Simulation summary

Q: What does PBEsol on r2SCAN+rVV10 geometries give for an O vacancy at the 180° domain wall on (010) in polar orthorhombic (Pca2₁) HfO₂ (with the tetragonal pattern reversed and the polar layers in register, which is locally Pbca, at +1% biaxial strain across the polar axis, charge +2, defect at (0.25, 0.75, 0.25) of the non-polar parent's cell, 3-fold O site, one defect per 53 Å² of wall) (remark: not checked against measurements; uncorrected for its images' field, which can attract the wall)?
A: The energy of attraction between the defect and the domain wall (negative if they repel) is -0.001 eV and the abs(ΔE) between the two domains is 0.000 eV.

Q: What does r2SCAN on r2SCAN+rVV10 geometries give for an La_Hf + V_O complex at the (100)-plane 180° domain wall in Pca2₁ orthorhombic HfO₂ (with the tetragonal pattern reversed and the polar layers in register, charge +1, defect at (0, 0, 0) and (-0.25, -0.25, 0.25) of the non-polar parent's cell, 3-fold O site, one defect per 51 Å² of wall) (remark: not checked against measurements; the wall slides freely from some places; the wall is held partway through a step, so it depends on the defects' spacing; uncorrected for its images' field, which can attract the wall)?
A: The energy of attraction between the defect and the domain wall (negative if they repel) is 1.119 eV.

Task: estimate the r2SCAN on r2SCAN+rVV10 geometries result for Mg substituting for Al paired with O substituting for N at the 180° domain wall on (10-10) in wurtzite AlN (the zigzag inversion boundary IDB*, charge 0, defect at (0.333, 0.667, 0) and (-0.333, 0.333, 0) of the non-polar parent's cell, one defect per 185 Å² of wall) (remark: not checked against measurements).
Answer: energy of attraction between the defect and the domain wall (negative if they repel) 0.215 eV and abs(ΔE) between the two domains 0.000 eV

Task: estimate the LDA on r2SCAN+rVV10 geometries result for In-for-Al substitution at the (21-30) 180° domain wall of wurtzite-structure AlN (an IDB* with a kink every 2½ cells, whose step moves those kinks, charge 0, one defect per 123 Å² of wall) (remark: not checked against measurements).
Answer: energy of attraction between the defect and the domain wall (negative if they repel) 0.019 eV and abs(ΔE) between the two domains 0.000 eV

Task: estimate the r2SCAN on r2SCAN+rVV10 geometries result for nitrogen substituted for oxygen at the head-to-tail 90° (101) domain boundary in tetragonal PbTiO₃ (charge -1, defect at (0.5, 0, 0.5) of the non-polar parent's cell, one defect per 89 Å² of wall) (remark: not checked against measurements; the periodic cell distorts the wall's potential step; uncorrected for its images' field, which can attract the wall).
Answer: energy of attraction between the defect and the domain wall (negative if they repel) 0.056 eV and abs(ΔE) between the two domains 0.000 eV

Task: estimate the r2SCAN on r2SCAN+rVV10 geometries result for La in place of Hf paired with a vacancy of O at the 180° domain wall on (110) in polar orthorhombic (Pca21) Hf0.5Zr0.5O2 (with the tetragonal pattern reversed and the polar layers in register, cations ordered in planes that alternate along c, charge +1, defect at (0, 0, 0) and (0.25, -0.25, -0.25) of the non-polar parent's cell, 3-fold O site, one defect per 74 Å² of wall) (remark: not checked against measurements; the defect changes its form as the wall passes; a layer can be half reversed, so the wall's places are only nominal; the wall slides freely from some places; the wall is held partway through a step, so it depends on the defects' spacing; uncorrected for its images' field, which can attract the wall).
Answer: energy of attraction between the defect and the domain wall (negative if they repel) 0.660 eV

Q: What does HSE06 on r2SCAN+rVV10 geometries give for Zr-for-Zn substitution at the (21-30) 180° domain wall of wurtzite-structure ZnO (an IDB* with a kink every 2½ cells, whose step moves those kinks, charge +2, one defect per 89 Å² of wall) (remark: not checked against measurements; uncorrected for its images' field, which can attract the wall)?
A: The energy of attraction between the defect and the domain wall (negative if they repel) is 0.264 eV and the abs(ΔE) between the two domains is 0.002 eV.